Simulation summary

Within HSE12s, Al2In (space group R-3m) is found to have a stiffness matrix element C33 of 68.39 GPa, a stiffness matrix element C44 of 6.89 GPa, a Poisson's ratio (Voigt–Reuss–Hill average) of 0.391, an isotropic aggregate VP of 3.881 km/s, a polycrystalline transverse sound velocity of 1.642 km/s and an elastic Debye temperature θD of 193.4 K. Within r²SCAN, GaZnSrGe2 (space group I-4m2) is found to have a stiffness matrix element C33 of 80.45 GPa, a stiffness matrix element C44 of 36.63 GPa, a direction-averaged ωp of 4.864 eV, an intraband plasma frequency ωp (E ∥ ab) of 5.606 eV, an intraband plasma frequency ωp (E ∥ c) of 2.848 eV and a direction-averaged resistivity scaling figure of merit (ρ0λ) of 19.85 10⁻¹⁶ Ω m². InKS2 (space group R3m) was studied in r²SCAN, where its stiffness matrix element C33 equals 94.01 GPa, its stiffness matrix element C44 equals 23.18 GPa, its Poisson's ratio (Voigt–Reuss–Hill average) equals 0.276, its isotropic aggregate VP equals 4.737 km/s, its polycrystalline transverse sound velocity equals 2.635 km/s and its elastic Debye temperature θD equals 302.6 K. Within GGA-PBEsol, HgHfF6 (space group R-3) is found to have a stiffness matrix element C33 of 20.63 GPa, a stiffness matrix element C44 of 10.84 GPa, a polycrystalline transverse sound velocity of 1.138 km/s and an elastic Debye temperature θD of 139.2 K. Mg2Zr2Hg (space group I4/mmm) was studied in HSE, where its stiffness matrix element C33 equals 84.62 GPa, its stiffness matrix element C44 equals 65.70 GPa and its Poisson's ratio (Voigt–Reuss–Hill average) equals 0.320. Within GGA-PBEsol, Ba2SrCa7Zn2 (space group I4mm) is found to have a stiffness matrix element C33 of 25.57 GPa, a stiffness matrix element C44 of 13.20 GPa, a Poisson's ratio (Voigt–Reuss–Hill average) of 0.261, an isotropic aggregate VP of 3.347 km/s, a polycrystalline transverse sound velocity of 1.902 km/s and an elastic Debye temperature θD of 187.3 K. TaSiP (space group P4/nmm) was studied in GGA-PBEsol, where its stiffness matrix element C33 equals 432.9 GPa, its stiffness matrix element C44 equals 79.84 GPa, its Poisson's ratio (Voigt–Reuss–Hill average) equals 0.254, its isotropic aggregate VP equals 6.151 km/s, its polycrystalline transverse sound velocity equals 3.533 km/s and its elastic Debye temperature θD equals 475.7 K. Within GGA-PBEsol, La4GeP (space group P4/mmm) is found to have a stiffness matrix element C33 of 80.18 GPa, a stiffness matrix element C44 of 14.06 GPa, a direction-averaged ωp of 3.147 eV, an intraband plasma frequency ωp (E ∥ ab) of 3.172 eV, an intraband plasma frequency ωp (E ∥ c) of 3.095 eV and a direction-averaged resistivity scaling figure of merit (ρ0λ) of 19.35 10⁻¹⁶ Ω m². SrKSb (space group P4/nmm) was studied in rVV10, where its stiffness matrix element C33 equals 29.47 GPa, its stiffness matrix element C44 equals 4.41 GPa, its Poisson's ratio (Voigt–Reuss–Hill average) equals 0.314, its isotropic aggregate VP equals 2.848 km/s, its polycrystalline transverse sound velocity equals 1.483 km/s and its elastic Debye temperature θD equals 140.5 K. Within r²SCAN, Pd3HfSe5 (space group R3) is found to have a stiffness matrix element C33 of 85.95 GPa, a stiffness matrix element C44 of 44.38 GPa, a Poisson's ratio (Voigt–Reuss–Hill average) of 0.341, an isotropic aggregate VP of 3.863 km/s, a polycrystalline transverse sound velocity of 1.899 km/s and an elastic Debye temperature θD of 234.4 K. GaRhCa (space group P4/nmm) was studied in GGA-PBEsol, where its stiffness matrix element C33 equals 75.91 GPa, its stiffness matrix element C44 equals 27.02 GPa, its Poisson's ratio (Voigt–Reuss–Hill average) equals 0.252, its isotropic aggregate VP equals 4.234 km/s, its polycrystalline transverse sound velocity equals 2.438 km/s and its elastic Debye temperature θD equals 294.1 K. Within GGA-PBEsol, Ti2HfC3 (space group P-3m1) is found to have a stiffness matrix element C33 of 534.1 GPa, a stiffness matrix element C44 of 140.1 GPa and a Poisson's ratio (Voigt–Reuss–Hill average) of 0.329. Li2MgGeTe4 (space group I-4) was studied in LDA, where its stiffness matrix element C33 equals 38.25 GPa, its stiffness matrix element C44 equals 12.13 GPa, its Poisson's ratio (Voigt–Reuss–Hill average) equals 0.362, its isotropic aggregate VP equals 3.095 km/s, its polycrystalline transverse sound velocity equals 1.439 km/s and its elastic Debye temperature θD equals 155.6 K. ZnPdLaSi2 (space group I-4m2) was studied in GGA-PBEsol, where its stiffness matrix element C33 equals 200.6 GPa, its stiffness matrix element C44 equals 87.27 GPa, its Poisson's ratio (Voigt–Reuss–Hill average) equals 0.255, its isotropic aggregate VP equals 5.547 km/s, its polycrystalline transverse sound velocity equals 3.181 km/s and its elastic Debye temperature θD equals 403.7 K. AlHf4 (space group I4/m) was studied in HSE, where its stiffness matrix element C33 equals 154.9 GPa, its stiffness matrix element C44 equals 87.19 GPa, its Poisson's ratio (Voigt–Reuss–Hill average) equals 0.271, its isotropic aggregate VP equals 3.978 km/s, its polycrystalline transverse sound velocity equals 2.229 km/s and its elastic Debye temperature θD equals 266.5 K. Within HSE03, Al4NP2Sb (space group P-4m2) is found to have a stiffness matrix element C33 of 117.8 GPa, a stiffness matrix element C44 of 55.52 GPa, a Poisson's ratio (Voigt–Reuss–Hill average) of 0.275, a Vickers hardness (empirical model) of 7.419 GPa, an isotropic aggregate VP of 6.897 km/s and a polycrystalline transverse sound velocity of 3.840 km/s. PbSi2CGe2 (space group P3m1) was studied in HISS, where its stiffness matrix element C33 equals 218.6 GPa, its stiffness matrix element C44 equals 57.53 GPa, its Poisson's ratio (Voigt–Reuss–Hill average) equals 0.208, its isotropic aggregate VP equals 5.620 km/s, its polycrystalline transverse sound velocity equals 3.413 km/s and its elastic Debye temperature θD equals 414.8 K. LaSc4 (space group I4/m) was studied in GGA-PBEsol, where its stiffness matrix element C33 equals 58.75 GPa, its stiffness matrix element C44 equals 41.01 GPa, its direction-averaged ωp equals 2.816 eV, its direction-averaged resistivity scaling figure of merit (ρ0λ) equals 14.94 10⁻¹⁶ Ω m², its resistivity–mean free path product in the basal plane equals 15.77 10⁻¹⁶ Ω m² and its Poisson's ratio (Voigt–Reuss–Hill average) equals 0.302. InGa4N2As3 (space group R3m) was studied in GGA-PBEsol, where its stiffness matrix element C33 equals 181.0 GPa, its stiffness matrix element C44 equals 36.44 GPa, its Poisson's ratio (Voigt–Reuss–Hill average) equals 0.303, its Vickers hardness (empirical model) equals 5.913 GPa, its isotropic aggregate VP equals 4.920 km/s and its polycrystalline transverse sound velocity equals 2.616 km/s. Within HSEsol, Ru2ZrHfSb2 (space group P-4m2) is found to have a stiffness matrix element C33 of 256.6 GPa, a stiffness matrix element C44 of 41.32 GPa, a Poisson's ratio (Voigt–Reuss–Hill average) of 0.377, an isotropic aggregate VP of 4.781 km/s, a polycrystalline transverse sound velocity of 2.125 km/s and an elastic Debye temperature θD of 262.4 K. IrCoLaGe2 (space group I-4m2) was studied in HSE, where its stiffness matrix element C33 equals 192.1 GPa, its stiffness matrix element C44 equals 102.0 GPa, its Poisson's ratio (Voigt–Reuss–Hill average) equals 0.227, its isotropic aggregate VP equals 5.042 km/s, its polycrystalline transverse sound velocity equals 2.995 km/s and its elastic Debye temperature θD equals 378.4 K. Al2GaLa2Ge (space group P-6m2) was studied in GGA-PBEsol, where its stiffness matrix element C33 equals 99.67 GPa, its stiffness matrix element C44 equals 64.78 GPa, its Poisson's ratio (Voigt–Reuss–Hill average) equals 0.201, its isotropic aggregate VP equals 5.136 km/s, its polycrystalline transverse sound velocity equals 3.143 km/s and its elastic Debye temperature θD equals 361.8 K. Within HSE, Sn2LaMg (space group P4/mmm) is found to have a stiffness matrix element C33 of 108.1 GPa, a stiffness matrix element C44 of 33.34 GPa, a Poisson's ratio (Voigt–Reuss–Hill average) of 0.275, an isotropic aggregate VP of 3.901 km/s, a polycrystalline transverse sound velocity of 2.172 km/s and an elastic Debye temperature θD of 241.0 K. GaAl4As4Bi (space group I-4m2) was studied in GGA-PBEsol, where its stiffness matrix element C33 equals 96.03 GPa, its stiffness matrix element C44 equals 43.66 GPa, its Poisson's ratio (Voigt–Reuss–Hill average) equals 0.269, its isotropic aggregate VP equals 4.886 km/s, its polycrystalline transverse sound velocity equals 2.745 km/s and its elastic Debye temperature θD equals 313.2 K. Within GGA-PBEsol, HP3-SiS2 is found to have a stiffness matrix element C33 of 47.69 GPa, a stiffness matrix element C44 of 32.22 GPa, a Poisson's ratio (Voigt–Reuss–Hill average) of 0.211, an isotropic aggregate VP of 4.727 km/s, a polycrystalline transverse sound velocity of 2.859 km/s and an elastic Debye temperature θD of 337.4 K. RbLaF4 (space group P4/mmm) was studied in GGA-PBEsol, where its stiffness matrix element C33 equals 82.35 GPa, its stiffness matrix element C44 equals 20.23 GPa, its Poisson's ratio (Voigt–Reuss–Hill average) equals 0.294, its isotropic aggregate VP equals 4.482 km/s, its polycrystalline transverse sound velocity equals 2.421 km/s and its elastic Debye temperature θD equals 307.3 K. PtNb2 (space group I4/mcm) was studied in HSE, where its stiffness matrix element C33 equals 469.8 GPa, its stiffness matrix element C44 equals 109.3 GPa, its Poisson's ratio (Voigt–Reuss–Hill average) equals 0.303, its isotropic aggregate VP equals 5.576 km/s, its polycrystalline transverse sound velocity equals 2.962 km/s and its elastic Debye temperature θD equals 379.5 K. Within HSE, CoIrV (space group P63/mmc) is found to have a stiffness matrix element C33 of 599.0 GPa, a stiffness matrix element C44 of 156.6 GPa, a Poisson's ratio (Voigt–Reuss–Hill average) of 0.272, an isotropic aggregate VP of 6.302 km/s, a polycrystalline transverse sound velocity of 3.528 km/s and an elastic Debye temperature θD of 509.6 K. Within GGA-PBEsol, AlHgSbTe (space group R3m) is found to have a stiffness matrix element C33 of 89.83 GPa, a stiffness matrix element C44 of 18.77 GPa, a Poisson's ratio (Voigt–Reuss–Hill average) of 0.310, an isotropic aggregate VP of 3.460 km/s, a polycrystalline transverse sound velocity of 1.815 km/s and an elastic Debye temperature θD of 191.2 K. Within GGA-PBEsol, ScZrSnC (space group P-3m1) is found to have a stiffness matrix element C33 of 219.4 GPa, a stiffness matrix element C44 of 75.50 GPa, a Poisson's ratio (Voigt–Reuss–Hill average) of 0.228, an isotropic aggregate VP of 5.964 km/s, a polycrystalline transverse sound velocity of 3.542 km/s and an elastic Debye temperature θD of 448.2 K. Within HSE, Zn2AgNi2Ca (space group P-3m1) is found to have a stiffness matrix element C33 of 66.11 GPa, a stiffness matrix element C44 of 26.73 GPa, a Poisson's ratio (Voigt–Reuss–Hill average) of 0.326, an isotropic aggregate VP of 4.005 km/s, a polycrystalline transverse sound velocity of 2.035 km/s and an elastic Debye temperature θD of 264.1 K. K2FrF3 (space group P-3m1) was studied in SG4, where its stiffness matrix element C33 equals 41.21 GPa, its stiffness matrix element C44 equals 16.32 GPa, its Poisson's ratio (Voigt–Reuss–Hill average) equals 0.272, its isotropic aggregate VP equals 3.175 km/s, its polycrystalline transverse sound velocity equals 1.776 km/s and its elastic Debye temperature θD equals 209.3 K.